| Crystal | System | Functional | Remark | +1/0 trap level above the valence band edge of 4H-SiC [eV] |
|---|---|---|---|---|
| substitutional C on the Si sublattice with added H, close to the interface of SiO2 on 4H-SiC(11-20) | Δz = 2.3 Å into 4H-SiC from interface 1 | HSE06 | one site in one model; its depth differs with its charge; this method missed its lab check | 1.40 |